Computed values

| Formula | System | Functional | Remark | Molecular adsorption energy (negative if bound) [eV] |
|---|---|---|---|---|
| amorphous SiO2 surface with an OH density of 4.1 nm⁻² | tricarbonyl(cycloheptatriene)molybdenum adsorbed on a full inhibitor layer of trimethoxy(propyl)silane (bound by Si(nPr)(OMe)3 + H* → SiC5H13O2* + CH4O; 2.8 per nm²), less one molecule per cell,, 1.45 nm² supercell | rev-vdW-DF2//r2SCAN+rVV10 | not checked against measurements; one patch of a glass that a learned potential made; the slab has a lower form | -0.87 |